Relaxed structures from a DFT study of the reaction As4(g) → As4* (adsorption of a growth species) on clean InP(111)A-2×2

They can include metastable forms and reference structures, such as a clean host or a free molecule. Learned potentials proposed many of the starting structures, and made any amorphous part.

A slab (As4H9In45P48), relaxed in r2SCAN+rVV10 with the first 33 atoms held:
106
Lattice="14.4172 0 0 7.2086 12.4857 0 0 0 30" pbc="T T F"
H 7.209 0 6
H 3.604 2.081 6
H 10.813 2.081 6
H 14.417 4.162 6
H 3.604 6.243 6
H 10.813 6.243 6
H 7.209 8.324 6
H 10.813 10.405 6
H 18.022 10.405 6
P 0 0 7.43
P 7.209 0 7.43
P 3.604 2.081 7.43
P 10.813 2.081 7.43
P 7.209 4.162 7.43
P 14.417 4.162 7.43
P 3.604 6.243 7.43
P 10.813 6.243 7.43
P 7.209 8.324 7.43
P 14.417 8.324 7.43
P 10.813 10.405 7.43
P 18.022 10.405 7.43
In 2.403 0 8.28
In 9.611 0 8.28
In 6.007 2.081 8.28
In 13.216 2.081 8.28
In 2.403 4.162 8.28
In 9.611 4.162 8.28
In 6.007 6.243 8.28
In 13.216 6.243 8.28
In 9.611 8.324 8.28
In 16.82 8.324 8.28
In 6.007 10.405 8.28
In 13.216 10.405 8.28
P 2.461 0.002 10.836
P 5.978 2.031 10.834
P 13.186 2.13 10.836
P 9.671 4.162 10.833
P 16.812 4.162 10.797
P 13.187 6.192 10.837
P 5.978 6.294 10.833
P 9.615 8.33 10.797
P 16.878 8.323 10.837
P 5.978 10.355 10.837
P 13.188 10.456 10.835
P 16.824 12.479 10.797
In 12.038 0 11.638
In 1.189 2.061 11.635
In 8.404 2.094 11.619
In 4.82 4.163 11.618
In 8.403 6.23 11.62
In 15.607 6.263 11.638
In 12.039 8.325 11.633
In 8.398 10.427 11.633
In 15.608 10.383 11.634
In 4.807 0.001 11.815
In 12.014 4.161 11.818
In 4.806 8.323 11.818
P 12 0.004 14.196
P 1.207 2.091 14.192
P 8.424 2.06 14.17
P 4.78 4.163 14.169
P 15.629 6.232 14.196
P 8.422 6.263 14.171
P 12.004 8.324 14.189
P 8.416 10.396 14.19
P 15.625 10.414 14.192
P 4.807 0.001 14.341
P 12.014 4.16 14.344
P 4.805 8.322 14.344
In 7.207 4.16 14.933
In -0.001 0 15.01
In 14.418 8.322 15.009
In 7.254 0.002 15.135
In 10.786 2.047 15.149
In 3.585 2.12 15.135
In 14.461 4.162 15.139
In 3.589 6.203 15.15
In 10.791 6.278 15.134
In 7.252 8.322 15.135
In 10.791 10.367 15.136
In 18.001 10.442 15.139
P 7.201 4.151 17.498
P 14.415 0.002 17.613
P 14.418 8.324 17.613
P 7.512 0.004 17.724
P 10.655 1.823 17.737
P 3.456 2.344 17.723
P 14.715 4.161 17.726
P 3.459 5.978 17.737
P 10.663 6.503 17.716
P 7.511 8.324 17.717
P 10.663 10.147 17.723
P 17.872 10.661 17.725
In 2.584 0.003 17.792
In 5.919 1.927 17.787
In 13.118 2.239 17.799
In 9.767 4.164 17.842
In 13.124 6.086 17.794
In 5.932 6.379 17.841
In 17.005 8.318 17.798
In 5.918 10.246 17.794
In 13.128 10.564 17.793
As 8.282 6.008 20.621
As 8.293 3.596 20.993
As 6.195 4.803 21.001
As 7.777 5.113 22.83

A slab (As4H9In45P48), relaxed in r2SCAN+rVV10 with the first 33 atoms held:
106
Lattice="14.4172 0 0 7.2086 12.4857 0 0 0 30" pbc="T T F"
H 7.209 0 6
H 3.604 2.081 6
H 10.813 2.081 6
H 14.417 4.162 6
H 3.604 6.243 6
H 10.813 6.243 6
H 7.209 8.324 6
H 10.813 10.405 6
H 18.022 10.405 6
P 0 0 7.43
P 7.209 0 7.43
P 3.604 2.081 7.43
P 10.813 2.081 7.43
P 7.209 4.162 7.43
P 14.417 4.162 7.43
P 3.604 6.243 7.43
P 10.813 6.243 7.43
P 7.209 8.324 7.43
P 14.417 8.324 7.43
P 10.813 10.405 7.43
P 18.022 10.405 7.43
In 2.403 0 8.28
In 9.611 0 8.28
In 6.007 2.081 8.28
In 13.216 2.081 8.28
In 2.403 4.162 8.28
In 9.611 4.162 8.28
In 6.007 6.243 8.28
In 13.216 6.243 8.28
In 9.611 8.324 8.28
In 16.82 8.324 8.28
In 6.007 10.405 8.28
In 13.216 10.405 8.28
P 2.461 0.001 10.837
P 5.978 2.03 10.833
P 13.187 2.131 10.837
P 9.671 4.162 10.833
P 16.81 4.162 10.796
P 13.186 6.193 10.837
P 5.978 6.293 10.833
P 9.616 8.332 10.796
P 16.878 8.323 10.837
P 5.979 10.354 10.836
P 13.187 10.455 10.837
P 16.824 12.478 10.796
In 12.039 -0.001 11.636
In 1.189 2.06 11.638
In 8.403 2.092 11.616
In 4.818 4.161 11.615
In 8.405 6.231 11.615
In 15.606 6.264 11.636
In 12.038 8.324 11.638
In 8.398 10.426 11.636
In 15.607 10.383 11.636
In 4.806 0.001 11.818
In 12.014 4.162 11.818
In 4.807 8.322 11.816
P 12.002 0.001 14.193
P 1.21 2.091 14.196
P 8.423 2.058 14.167
P 4.778 4.161 14.165
P 15.624 6.233 14.194
P 8.425 6.266 14.165
P 12.001 8.321 14.196
P 8.416 10.395 14.194
P 15.624 10.415 14.193
P 4.806 0.001 14.344
P 12.013 4.162 14.344
P 4.807 8.322 14.342
In 7.208 4.163 14.916
In 0 0.001 15.012
In 14.416 8.324 15.012
In 7.253 0.004 15.14
In 10.788 2.045 15.14
In 3.588 2.12 15.145
In 14.46 4.161 15.14
In 3.585 6.202 15.138
In 10.787 6.276 15.146
In 7.254 8.32 15.138
In 10.792 10.368 15.14
In 18.001 10.441 15.138
P 7.203 4.17 17.475
P 0 0.002 17.615
P 14.416 8.325 17.615
P 7.513 0.006 17.725
P 10.656 1.821 17.725
P 3.46 2.347 17.732
P 14.712 4.163 17.727
P 3.456 5.976 17.727
P 10.655 6.502 17.733
P 7.513 8.318 17.727
P 10.664 10.15 17.726
P 17.875 10.659 17.724
In 2.587 0.006 17.799
In 5.931 1.946 17.828
In 13.119 2.238 17.797
In 9.765 4.161 17.833
In 13.118 6.086 17.799
In 5.922 6.389 17.795
In 17.002 8.318 17.795
In 5.921 10.243 17.795
In 13.128 10.567 17.797
As 8.17 2.601 20.745
As 6.06 3.799 20.946
As 8.146 5.032 20.916
As 7.573 3.667 22.853

A slab (As4H9In45P48), relaxed in r2SCAN+rVV10 with the first 33 atoms held:
106
Lattice="14.4172 0 0 7.2086 12.4857 0 0 0 30" pbc="T T F"
H 7.209 0 6
H 3.604 2.081 6
H 10.813 2.081 6
H 14.417 4.162 6
H 3.604 6.243 6
H 10.813 6.243 6
H 7.209 8.324 6
H 10.813 10.405 6
H 18.022 10.405 6
P 0 0 7.43
P 7.209 0 7.43
P 3.604 2.081 7.43
P 10.813 2.081 7.43
P 7.209 4.162 7.43
P 14.417 4.162 7.43
P 3.604 6.243 7.43
P 10.813 6.243 7.43
P 7.209 8.324 7.43
P 14.417 8.324 7.43
P 10.813 10.405 7.43
P 18.022 10.405 7.43
In 2.403 0 8.28
In 9.611 0 8.28
In 6.007 2.081 8.28
In 13.216 2.081 8.28
In 2.403 4.162 8.28
In 9.611 4.162 8.28
In 6.007 6.243 8.28
In 13.216 6.243 8.28
In 9.611 8.324 8.28
In 16.82 8.324 8.28
In 6.007 10.405 8.28
In 13.216 10.405 8.28
P 9.611 0.001 10.801
P 5.975 2.031 10.834
P 13.188 2.129 10.833
P 2.403 4.162 10.801
P 9.667 4.162 10.833
P 13.188 6.195 10.833
P 5.975 6.293 10.834
P 9.611 8.324 10.801
P 16.879 8.327 10.835
P 5.98 10.352 10.834
P 13.189 10.458 10.834
P 9.671 12.483 10.834
In 1.192 2.059 11.629
In 8.395 2.101 11.629
In 4.828 4.162 11.636
In 8.395 6.223 11.628
In 15.609 6.265 11.629
In 12.039 8.327 11.628
In 8.399 10.424 11.636
In 15.608 10.386 11.636
In 19.248 12.482 11.629
In 4.806 0 11.816
In 12.015 4.162 11.804
In 4.806 8.324 11.817
P 1.209 2.088 14.185
P 8.412 2.072 14.184
P 4.797 4.162 14.194
P 15.627 6.237 14.185
P 8.411 6.253 14.183
P 12.006 8.328 14.183
P 8.415 10.397 14.194
P 15.624 10.413 14.194
P 19.215 12.482 14.183
P 4.807 0 14.341
P 12.016 4.161 14.325
P 4.807 8.323 14.342
In 14.416 0.004 15.016
In 7.214 4.162 15.017
In 14.416 8.321 15.016
In 7.254 0.001 15.137
In 10.793 2.044 15.112
In 3.583 2.118 15.136
In 14.46 4.162 15.117
In 3.583 6.205 15.137
In 10.793 6.279 15.11
In 7.254 8.323 15.139
In 10.792 10.366 15.136
In 18.001 10.442 15.136
P 14.415 0.004 17.623
P 7.212 4.163 17.623
P 14.415 8.322 17.623
P 7.511 0.003 17.723
P 10.659 1.816 17.684
P 3.453 2.341 17.722
P 14.721 4.164 17.69
P 17.869 5.983 17.723
P 10.658 6.509 17.681
P 7.512 8.322 17.726
P 10.663 10.144 17.722
P 17.874 10.665 17.722
In 2.583 -0.001 17.794
In 5.917 1.926 17.795
In 13.121 2.244 17.82
In 9.8 4.163 17.823
In 13.12 6.082 17.822
In 5.916 6.399 17.796
In 17.001 8.324 17.795
In 5.92 10.247 17.795
In 13.127 10.563 17.795
As 11.248 2.964 21.007
As 13.344 4.204 21.024
As 11.221 5.401 21.004
As 11.919 4.193 23.007

A slab (As4H9In45P48), relaxed in r2SCAN+rVV10 with the first 33 atoms held:
106
Lattice="14.4172 0 0 7.2086 12.4857 0 0 0 30" pbc="T T F"
H 7.209 0 6
H 3.604 2.081 6
H 10.813 2.081 6
H 14.417 4.162 6
H 3.604 6.243 6
H 10.813 6.243 6
H 7.209 8.324 6
H 10.813 10.405 6
H 18.022 10.405 6
P 0 0 7.43
P 7.209 0 7.43
P 3.604 2.081 7.43
P 10.813 2.081 7.43
P 7.209 4.162 7.43
P 14.417 4.162 7.43
P 3.604 6.243 7.43
P 10.813 6.243 7.43
P 7.209 8.324 7.43
P 14.417 8.324 7.43
P 10.813 10.405 7.43
P 18.022 10.405 7.43
In 2.403 0 8.28
In 9.611 0 8.28
In 6.007 2.081 8.28
In 13.216 2.081 8.28
In 2.403 4.162 8.28
In 9.611 4.162 8.28
In 6.007 6.243 8.28
In 13.216 6.243 8.28
In 9.611 8.324 8.28
In 16.82 8.324 8.28
In 6.007 10.405 8.28
In 13.216 10.405 8.28
P 2.461 0 10.837
P 9.612 0.001 10.799
P 5.972 2.032 10.832
P 13.188 2.131 10.833
P 2.403 4.163 10.801
P 9.669 4.163 10.834
P 13.19 6.198 10.832
P 5.977 6.292 10.836
P 9.612 8.324 10.801
P 16.878 8.325 10.836
P 5.982 10.348 10.832
P 13.188 10.457 10.835
In 1.19 2.062 11.635
In 8.392 2.102 11.621
In 4.828 4.163 11.636
In 8.398 6.223 11.633
In 15.609 6.263 11.634
In 12.038 8.327 11.631
In 8.4 10.425 11.635
In 15.608 10.387 11.633
In 19.25 12.479 11.619
In 4.806 0 11.817
In 12.018 4.167 11.804
In 4.806 8.323 11.817
P 1.207 2.091 14.193
P 8.408 2.074 14.174
P 4.797 4.162 14.193
P 15.625 6.232 14.192
P 8.415 6.253 14.19
P 12.003 8.325 14.187
P 8.416 10.396 14.193
P 15.625 10.417 14.192
P 19.218 12.479 14.17
P 4.809 0.002 14.343
P 12.023 4.175 14.325
P 19.223 8.326 14.342
In 14.414 0.001 15.014
In 7.212 4.162 15.016
In 14.416 8.325 15.006
In 7.257 0.005 15.138
In 3.583 2.119 15.137
In 10.798 2.051 15.075
In 14.462 4.16 15.143
In 3.583 6.206 15.136
In 10.79 6.281 15.136
In 7.252 8.323 15.138
In 10.793 10.367 15.134
In 18.002 10.448 15.135
P 14.41 0 17.62
P 10.647 1.788 17.624
P 7.207 4.158 17.621
P 14.414 8.325 17.61
P 7.508 0.004 17.728
P 3.448 2.338 17.723
P 14.701 4.155 17.73
P 17.868 5.981 17.721
P 10.656 6.492 17.712
P 7.509 8.32 17.724
P 10.661 10.142 17.72
P 17.872 10.664 17.724
In 5.91 1.924 17.797
In 13.099 2.232 17.81
In 9.797 4.138 17.842
In 13.12 6.088 17.79
In 5.915 6.395 17.796
In 17 8.322 17.79
In 5.917 10.243 17.795
In 13.123 10.564 17.792
In 9.786 12.482 17.793
As 11.587 3.999 20.777
As 9.439 2.852 20.954
As 11.484 1.607 21.198
As 10.825 3.199 22.935
